According to DFT-PBEsol, USn [Pm-3m] has a ρ of 11.88 g/cm3, a nearest-neighbor distance averaged over all atoms of 3.187 angstrom, a lattice parameter a of 3.680 angstrom and a shortest interatomic distance involving Sn of 3.187 angstrom.

According to r2SCAN+rVV10, SnBr2 [P-3m1] has a ρ of 4.560 g/cm3, a nearest-neighbor distance averaged over all atoms of 2.996 angstrom, a lattice parameter a of 4.303 angstrom, a lattice constant c of 6.326 angstrom and a shortest interatomic distance involving Sn of 2.996 angstrom. In the lab, SnBr2 (Pnma) shows a density of 4.923 g/cm³.

According to DFT-HSE06, VGaF3 [Pm-3m] (+2% biaxial strain parallel to (001)) has a ρ of 4.014 g/cm3, a nearest-neighbor distance averaged over all atoms of 2.257 angstrom, a minimum distance from F to its nearest neighbors of 2.055 angstrom, a maximum distance from F to its first-shell neighbors of 2.114 angstrom and a strain perpendicular to the (001) plane of -0.850 %.

According to DFT-r2SCAN, Ti3Ge2SiN8 [R3m] has a ρ of 5.026 g/cm3, a nearest-neighbor distance averaged over all atoms of 1.884 angstrom, a lattice parameter a of 5.843 angstrom, a lattice constant c of 14.38 angstrom and a mean distance between the titanium site and the 6 closest atoms of 2.050 angstrom.